Calculated properties

DFT (PBEsol) gives As incorporated on the Sn sublattice (As_Sn) in a sheet of Ac2SnAt2 (substituted fraction x = 1/7) (remark: doubtful: the k-mesh, or the interpolation on it, may be too coarse) a calculated widest gap near the Fermi level of 0.259 eV.
r2SCAN meta-GGA predicts that VW2GeSi5(010) surface (Fmm2) (slab thickness = 13.6 Å) has a work function of 4.27 eV.
HSE06 hybrid DFT predicts that TaSi3Ge4 (P-43m) has a calculated band gap of 0.00 eV.
r2SCAN meta-GGA gives La2Zr2O5Te2(101) surface (I4/mmm) (slab thickness = 8.1 Å) a surface energy of 0.75 J/m².
r2SCAN meta-GGA gives a neutral Se antisite on the S site (Se_S) (site 3 of 3) in ordered MgPbS1.5Se0.5 (Pm) (32-atom supercell) a mean outward shift of the defect site's first shell of neighbours of 0.081 Å and a largest shift of a host atom of 0.089 Å.
mTASK predicts that Mg5Y(10-10) surface (R32) (slab thickness = 6.4 Å) has a density of states within about 0.2 eV of the Fermi level of 0.586 states/eV per atom.
DFT (PBEsol) gives MoGe5N8 (Pm) (middle impurity pair) a calculated widest gap near the Fermi level of 0.854 eV and a calculated gap between filled and empty levels of 0.000 eV.
r2SCAN+SOC gives Sc2Cu2Hf2AsS7 (Pmc21) (far configuration) (remark: doubtful: the cell, or its vacuum, may be too small for this result) an interaction energy of the pair (negative for attraction) of -0.026 eV.